Calculations on the (101)[010] symmetric tilt grain boundary in C11b MoSi2 (uniaxially strained along the GB normal at 0 K with no lateral relaxation, 30-site bicrystal, minimum width 3.2 Å, GB spacing 15 Å) with RPBE (remark: not checked against measurements; too small to tell from the scatter between runs) yield a Δσ$_{ITS}$ relative to the perfect crystal pulled along the same direction in its primitive cell of -8.7 %.